| Compound | Space group | System | Functional | Remark | Result |
|---|---|---|---|---|---|
| In-Ga-Zn oxide (amorphous, 2:1:1 metal atomic ratio) | - | O atom (bonded to 3 In; 3.58 Å from the defect) at an O vacancy with one H 3.7 Å away (charge -1; as H on metal; the missing O was bonded to 1 In, 1 Ga and 1 Zn; the metals nearest to the vacant site are In at 2.2 Å, In at 2.6 Å, Ga at 3.3 Å, Zn at 3.6 Å and Ga at 3.8 Å) | LAK on r2SCAN geometries | such values missed their lab check; a learned potential made the glass; it may ionize in a larger cell; metals trap two of the electrons, and in HSE06 such forms are almost never as stable as charge +1; includes a lasting rearrangement of the glass | ¹⁷O QCC (C_Q) 5.58 MHz |
| monoclinic HfO2 | P21/c | Mg on Hf's site next to Sc on Hf's site, charge 0, spin 1/2, about C1 symmetry, nucleus: Sc with 7 O at 2.10 to 2.28 Å, part of the defect, 2.28 Å from the atom with the most spin | r2SCAN on HSE06 geometries | not checked against measurements | nuclear quadrupole coupling constant of ⁴⁵Sc -17.1 MHz |
| wurtzite GaN | - | sulfur substituting for nitrogen next to manganese substituting for gallium, total magnetic moment 4 μB for q = +1 and 5 μB for q = 0, metastable configuration at q = +1 | DD-r2SCAN | the carrier changes its orbital on the way; such barriers missed their lab check, and real ones can be far lower | classical electron trapping barrier from configuration-coordinate potential energy curves, defect charge +1 before capture 0.91 eV; Marcus electron-capture barrier, q = +1 1.03 eV; ΔE_b for h⁺ capture (Marcus), initial charge state 0 0.14 eV |
| α-cristobalite SiO2(101) surface with 4.9 single silanol groups per nm² | - | band of the bend of OH bonded to Si (mixed with the antisymmetric Al-O stretch of OH bonded to Al; the lower in wavenumber of 2 such; one mode per cell) at the reacting site before the step Al-O-H* + Hf(NMe2)4 → Al-O-Hf(NMe2)3* + HNMe2 (earlier: AlMe3 monomer binds at O-H and loses Me as CH4, then H2O replaces the grafted group's Me with OH, releasing CH4 (twice)), 1.6 nm² supercell | DFT (PBEsol) | not checked against measurements; less sure, as it couples to atoms that were held; rough, from few k-points | IR intensity per cell summed over both in-plane directions 390 km/mol |
| BP (F-43m) with Te on 3.12% of the P sites (1.3×10²¹ cm⁻³) | - | periodic array of neutral dopants, at the undoped r2SCAN lattice, no spin-orbit coupling | HSE06 on r2SCAN geometries | this method missed its lab check | electron optical mass (pristine host, rigid-band model, same carrier concentration) 0.410 m_e; bare plasma energy for the same number of electrons in the rigid bands of the undoped host 2.12 eV |
| V_Al near the Al0.5Ga0.5N/GaN(0001) interface, with the Al0.5Ga0.5N pseudomorphic | - | depth 1.6 Å in Al0.5Ga0.5N from interface 1, GaN Ga-face (0001) contacting Al0.5Ga0.5N, bonded to 4 N | TASK | one site in one model; a metastable level in HSE06; the defect moves or rebonds away from this site; the same calculation in HSE06 missed its lab check | thermodynamic charge transition level ε(+3/+2) referenced to the GaN valence band maximum 0.50 eV |
| isolated W adatom on 2 ML of pseudomorphic Nb on Mo(110) | - | - | transition-state theory on PBEsol with r2SCAN+rVV10's prefactor | not checked against measurements; the added element's arrangement is assumed | jump rate per path along the easiest diffusion direction at 25 °C 180000 s⁻¹; jump rate per path along the easiest diffusion direction at 100 °C 4.4e+06 s⁻¹; jump rate per path along the easiest diffusion direction at 250 °C 1.7e+08 s⁻¹; jump rate per path along the easiest diffusion direction at 400 °C 1.3e+09 s⁻¹ |
| reaction SiF3-OZr(OH)3 + HF + H3O⁺ (aqueous Si–O cleavage, Zr silicate cluster model) | - | 3 additional explicit water molecules, 1 M preassociated etchant, associative pathway | r2SCAN-D4/SMD//B3LYP-D4 | this method missed its lab check; the change with temperature is unreliable; the metal has fewer neighbors than in many solids, so may react far more easily than its film; the metal may hold too few waters; forms with a further bridge, which can be much lower, were left out | decadic logarithm of the Eyring–Polanyi rate per bond in s⁻¹ at 80 °C with the pre-formed etchant complex at 1 mol dm⁻³ 6.8 |
| amorphous In-Ga-Zn oxide (In:Ga:Zn = 1:1:2) | - | O atom (bonded to 1 Ga and 3 Zn; 3.66 Å from the defect) at interstitial H (charge +1; as a hydroxyl; nearest metals Ga at 2.5 Å, In at 2.6 Å, In at 2.7 Å, Ga at 2.9 Å and Zn at 3.0 Å) | r2SCAN meta-GGA | such values missed their lab check; a learned potential made the glass | ¹⁷O QCC (C_Q) -2.75 MHz; EFG asymmetry parameter η 0.45 |
| gas-phase ligand exchange between MoI4 and BCl3 to form MoClI3 and BCl2I | - | - | ωB97X-D3(BJ) | - | ΔS of reaction at 1 bar and 298 K 27.7 J/(mol K); change in zero-point energy on reaction -0.9 kJ/mol |
| Bi3SbTe6 | R-3m | Se on Te's site, an ordered alloy, on the 3a site with 6 Bi neighbours at a mean 3.26 Å | DD-RSH-CAM | this method missed its lab check | only stable charge state q 0.00 e |
| a-InGaO (In:Ga = 1:1) | - | O atom (bonded to 2 In and 1 Ga at 1.85 to 2.09 Å), quenched sample no. 5, free of defects | LAK on r2SCAN geometries | such values missed their lab check; a learned potential made the glass | ¹⁷O QCC (C_Q) 5.48 MHz |
| Ge(100)-(2×1), with one H on each dimer atom | - | band of the skeletal bend at N bonded to two C and Hf (mixed with the torsion of CH3 bonded to C; skeletal bend at Hf bonded to Ge and three N; the lower in wavenumber of 2 such; one mode per cell) at the reacting site after the step Ge-H* + Hf(NEtMe)4 → Ge-Hf(NEtMe)3* + HNEtMe, 1.3 nm² cell | DFT (PBEsol) | the product may have lower forms | harmonic frequency 298 cm-1 |
| amorphous Nb2O5 network | - | reaction Nb-O + NH3 → Nb-NH2 + H-O of one molecule with one Nb-O bond, for one representative 2 Å Nb–O bond, attacked Nb coordinated by 6 O, leaving O by 2 Nb, Nb–O–Nb angle 148° | PBE0-D3(BJ) on r2SCAN+rVV10 geometries | barely checked against measurements; a learned potential made the glass; other bonds change too; probably about 0.2 eV too low, to judge by coupled cluster on molecules; the search is unsure in glasses with a metal; the attacked bond doesn't fully break | TS energy (relative to the isolated molecule and bare glass) 1.53 eV |
| interstitial F at the coincidence interface of Al-terminated θ-CuAl2(001) with Ti(0001) | - | areal solute density 1/1.08 nm⁻², commensurate 3:15 surface cells, θ = 15°, ε(Ti) = 0.1%, -3.6% | DFT (PBEsol) | not checked against measurements; an idealized interface, with no sites tried inside the Ti; the partner has distorted; may depend strongly on the coverage; the interface was relaxed in a higher electronic state | E_seg at the most stable site, relative to a bulk CuAl2 interstitial site (negative = bound) -0.57 eV |
| bare (110) face of GaAs | - | surface As atom (bonded to 3 Ga, and to W of the adsorbate; 0.2 Å below the adsorbate-free surface's top heavy atom) beside intact adsorbed WF6, coverage = 0.74/nm2 | r2SCAN ΔSCF on r2SCAN+rVV10 geometries | its lab check passed, but had no case like this; its calibration, in a metal, may not carry over | BE(As 3d5/2) relative to E_vac of the surface prior to adsorption (single-line experimental calibration) 45.92 eV |
| hydroxylated monoclinic ZrO2(-111), with 4.5 bridging OH per nm² | - | N atom (bonded to 2 H and C, and to Zr of the surface; donating an H bond to O) of intact adsorbed (3-aminopropyl)triethoxysilane, coverage 0.75 per nm² | HSE06 ΔSCF on r2SCAN+rVV10 geometries | its lab check passed, but had no case like this; a bond of the surface opens | BE(N 1s) relative to E_vac of the surface prior to adsorption (single-line experimental calibration) 404.11 eV |
| a single Ru adatom at a B step (with a triangular microfacet) of Ag(111) | - | - | transition-state theory on PBEsol with r2SCAN+rVV10's prefactor | the same calculation in r2SCAN+rVV10 missed its lab check on barriers; the adatom is metastable, as it's lower once it enters or rearranges the surface; only a scale, as the barrier is under 3 kT | Γ_hop per path on the terrace at 25 °C 5.6e+11 s⁻¹; Γ_hop per path on the terrace at 100 °C 6.9e+11 s⁻¹; Γ_hop per path on the terrace at 250 °C 8.9e+11 s⁻¹; Γ_hop per path on the terrace at 400 °C 1e+12 s⁻¹ |
| In-Ga-Zn oxide (amorphous, 2:1:2 metal atomic ratio) | - | Zn atom (neighbours O at 1.91, 1.99 and 1.99 Å; H at 1.76 Å; nearest metal In at 2.93 Å; 1.76 Å from the defect) at an O vacancy with one H 3.3 Å away (charge 0; as H on metal; the missing O was bonded to 1 In, 1 Ga and 1 Zn; the metals nearest to the vacant site are In at 1.7 Å, Zn at 2.1 Å, In at 2.2 Å, Ga at 3.4 Å and In at 3.5 Å) | LAK on r2SCAN geometries | not checked against measurements; a learned potential made the glass; the isotropic part lacks core polarization; this form is never the stable one in HSE06 | isotropic HFCC of ⁶⁷Zn -14.5 MHz; principal value of A(⁶⁷Zn) with the smallest magnitude -12.5 MHz; ⁶⁷Zn hyperfine tensor eigenvalue of second-largest magnitude -14.2 MHz; largest-magnitude ⁶⁷Zn A-tensor principal component -16.9 MHz |
| bare Pt(111) slab | - | Cl atom (bonded to 3 Pt of the surface) of the adsorbed product of the step TaCl5 → TaCl4* + Cl*, coverage = 0.94/nm2 | r2SCAN+rVV10 | the program warned about the relaxation's electronic state; the product may have lower forms | length of the Cl-Pt bond to the substrate 2.47 Å; vertical offset Δz from the highest non-H atom of the pre-adsorption surface 1.8 Å |
| bare ruthenium (0001) substrate | - | band of the antisymmetric W-F stretch of F bonded to Ru and W (the lower in wavenumber of 2 such; one mode per cell) at the reacting site before the step WF5* → WF4* + F* (earlier: WF6 dissociates at its bond to F), 1.0 nm² supercell | rev-vdW-DF2 | not checked against measurements | absolute IR intensity A per cell (E-field perpendicular to the surface) 0.1 km/mol |
| a parallel bilayer of CdCl2 in AbC BcA stacking | - | sites lettered from the bottom, anions in capitals | r2SCAN+rVV10 | not checked against measurements | computed energy band gap 4.5 eV |
| [Hf(C2O4)(OH)(H2O)4]+ (solvent: water) | - | pentagonal bipyramidal, singlet, ligand bound by 2 carboxyl O; ligand, in any protonation state: oxalate | B3LYP-D4/C-PCM with no outer waters | - | shortest Hf–ligand bond distance among the carboxyl O donors 2.147 Å; longest bonded Hf–O(carboxy) distance 2.153 Å; Hf–O_OH distance 1.920 Å; shortest Hf–O(aqua) bond length 2.248 Å; largest Hf–O_w bond distance 2.293 Å |
| MgO | #225 | bismuth substituting for magnesium, charge +3, defect conc. 1E20 cm-3, w/o free-carrier scattering | PBEsol (partly with r2SCAN force constants) + T-matrix and Boltzmann transport | the same calculation in r2SCAN missed its lab check on dopants that give free carriers | mean inverse phonon lifetime at 2 THz from the defect mass difference alone 18 ns⁻¹; mean inverse phonon lifetime at 3 THz from the defect mass difference alone 720 ns⁻¹; mean inverse phonon lifetime at 4 THz from the defect mass difference alone 130 ns⁻¹; mean inverse phonon lifetime at 6 THz from the defect mass difference alone 42 ns⁻¹; mean inverse phonon lifetime at 8 THz from the defect mass difference alone 25 ns⁻¹; mean inverse phonon lifetime at 12 THz from the defect mass difference alone 20 ns⁻¹ |